Simulation summary

unsupported (010) nanosheet comprising 6 cationic layers of orthorhombic Pca21-Hf₀.₅Zr₀.₅O₂, [001] polar axis, Hf and Zr on alternating atomic planes, H₂O adsorbed on both surfaces at 2 per 27 Å² each | LDA on r²SCAN+rVV10 geometries (remark: not checked against measurements) | energy measured from the monoclinic (P21/c) bulk and a reservoir of free H₂O at 0 K: -88.3 meV per cation